We ran r²SCAN+rVV10 on TiO2:Pb,H (rutile, 1 Pb_Ti + 2 H_i in 8 f.u.) (most stable configuration found, cell and ions fully relaxed, Cm symmetry, ideal rutile axes (a ≤ b)) (remark: this method missed its lab check; undoped rutile TiO2 comes out much too soft) and found that its soft-mode frequency along a is 221 cm-1, its soft-mode frequency along b is 221 cm-1, its soft-mode frequency along c is 160 cm-1, its soft-mode share of the ionic permittivity along a is 0.14, its soft-mode share of the ionic permittivity along b is 0.20 and its soft-mode share of the ionic permittivity along c is 0.11. We ran PBEsol on HSE06 geometries on N substituting for O (NO) in magnesia (MgO) (charge 0, spin 1/2, about D3d symmetry, nucleus: O with 6 Mg at 2.08 to 2.11 Å, 3.01 Å from the atom with the most spin, mean of 6 alike) and found that its isotropic ¹⁷O hyperfine coupling a is 1.65 MHz, its axial ¹⁷O hyperfine coupling b (A∥ = a + 2b) is -0.12 MHz, its quadrupole coupling eQVzz/h of ¹⁷O is 0.41 MHz and its net spin on the atom (in its Voronoi cell) is -0.002 electrons. We ran ωB97M-V//ωB97X-D3(BJ) on the gas-phase reaction HF + Si(NH2)(OSiH3)3 → NH3 + SiF(OSiH3)3 (second reactant: a molecular model of an amino group on oxide; surface modeled: silicon oxynitride) and found that its Eckart tunneling factor at the highest transition state (100 °C) is 1, its Eckart tunneling factor at the highest transition state (200 °C) is 1, its Eckart tunneling factor at the highest transition state (300 °C) is 1 and its Eckart tunneling factor at the highest transition state (400 °C) is 1. We ran a mean-field microkinetic model on r²SCAN+rVV10//rev-vdW-DF2 (worse than guessing on published processes) on thermal-mode ALD of MoSi2, step 1 MoOCl4, step 2 SiH3Cl, on the Si-terminated tetragonal MoSi2(112) growth surface (doses: 10 Pa for 2 s then 100 Pa for 10 s, with 5 s purges) (remark: this model missed its lab check; some by-products' volatility is assumed; saturation is unsure, as dense layers rebuild the surface; no growth of MoSi2, with solid SiO2 favoured; that may be false, as this functional puts deposition too far uphill) and found that its net Mo growth per cycle (100 °C) is 0.00 atoms/nm², its net Si growth per cycle (100 °C) is 0.00 atoms/nm², its net Mo growth per cycle (200 °C) is 0.00 atoms/nm², its net Si growth per cycle (200 °C) is 0.00 atoms/nm², its net Mo growth per cycle (300 °C) is 0.00 atoms/nm² and its net Si growth per cycle (300 °C) is 0.00 atoms/nm².